clean (110) surface of molybdenum, surface Mo atom (bonded to 10 Mo, and to Al of the adsorbate; level with the adsorbate-free surface's top heavy atom; one of 3 alike) beside the adsorbed product of the step AlMe* → Al* + Me* (earlier: AlMe3 monomer dissociates at its bond to Me, then the fragment gives Me to the face), adsorbed at an areal density of 0.89/nm² by r²SCAN ΔSCF on r²SCAN+rVV10 geometries (remark: its lab check passed, but had no case like this; the product may have lower forms) → core-level Mo 3d5/2 binding energy (from the Fermi level, calibrated to one measured line) 227.56 eV, core-level Mo 3d5/2 binding-energy shift (relative to the substrate's own line) -0.34 eV, initial-state part of the Mo 3d5/2 shift (relative to the substrate's own line) -0.29 eV, final-state (screening) part of the Mo 3d5/2 shift (relative to the substrate's own line) -0.05 eV